PtPdNb6 (space group Pm-3, no. 200) | DFT-r2SCAN | r2SCAN-calculated fluorine adsorption energy ΔE_F: -2.395 eV
Cu3La (space group Pnma, no. 62), (010) face, slab: large | DFT-r2SCAN | r2SCAN-calculated fluorine adsorption energy ΔE_F: -2.401 eV
PdHfGe (space group P2_1/m, no. 11) | DFT-r2SCAN (remark: −2.76 eV and −2.85 eV on other faces) | r2SCAN-calculated fluorine adsorption energy ΔE_F: -2.648 eV
SnCoSc (space group Pnma, no. 62), (101) face | DFT-r2SCAN | r2SCAN-calculated fluorine adsorption energy ΔE_F: -2.306 eV
rutile WO2 (space group P42/mnm), (110) surface | DFT-r2SCAN | r2SCAN-calculated fluorine adsorption energy ΔE_F: -2.144 eV
Mn5Co6Al (space group Cmmm), (130) surface, slab: large | DFT-r2SCAN | r2SCAN-calculated fluorine adsorption energy ΔE_F: -1.414 eV
tricopper arsenide (space group Pm-3m, no. 221), (111) face | DFT-r2SCAN | r2SCAN-calculated fluorine adsorption energy ΔE_F: -0.66 eV
antiperovskite AlTi3C, (100) face | DFT-r2SCAN | r2SCAN-calculated fluorine adsorption energy ΔE_F: -2.466 eV